Computed values

B3LYP-D4/C-PCM gives the first intermediate in the aqueous cleavage of the Zn-O bond of Zn(OH)(H2O)2-OIn(OH)2(H2O) (a cluster model of an oxide of In, Ga, Zn or Sn, such as IGZO or ITO) by H2O2 (keeping its O-O bond) (3 further explicit waters, etchant at 1 mol/L, a path on which the metal first binds the new group; at this point: with the bond whole and a new group other than water on the metal) a d(Zn–O) for the bond to the leaving group of 2.058 Å.
B3LYP-D4/C-PCM predicts that aqueous Zn(OH)(H2O)2-OIn(OH)2(H2O) (before any attack on the bond shown by the dash) has a d(Zn–O) for the bond to the leaving group of 1.995 Å.